CuInAsO3I [P-1], N on O's site / the study of a defect (r2SCAN+rVV10, against HSE06's band edges, with one trapped carrier's self-interaction removed) / E_f(defect) at EF = (EV + EC)/2 for the most favorable chemical potentials 2.50 eV
MgAl2SiO6 [R3], interstitial chlorine atom (Cl_i) / the study of a defect (r2SCAN+rVV10, against HSE06's band edges) / E_f(defect) at EF = (EV + EC)/2 for the most favorable chemical potentials 10.26 eV / interstitial incorporation energy of chlorine from its elemental phase, with the Fermi level at the centre of the band gap 9.06 eV
ZnBeTe2 [P-4m2], interstitial hydrogen atom (H_i) / the study of a defect (r2SCAN, against HSE06's band edges) / E_f(defect) at EF = (EV + EC)/2 for the most favorable chemical potentials 1.82 eV
Li4Ba6Sr6Ag2Sc6Hf3O24Te6 [F222], nitrogen dopant on an oxygen site (N_O) / the study of a defect (r2SCAN, against HSE06's band edges, with one trapped carrier's self-interaction removed) / E_f(defect) at EF = (EV + EC)/2 for the most favorable chemical potentials 2.32 eV